Simulation summary

DFT-HSE06 run on WSeTe, sheet (remark: doubtful) finished: valence band maximum below the vacuum level = 5.66 eV